DFT results

According to MACE-MPA-0 (machine-learned potential), GePt₂SnY₂ (space group P-4m2, #115) has an energy of mixing from YPtSn and YPtGe in the F-43m structure of 11.44 meV/atom.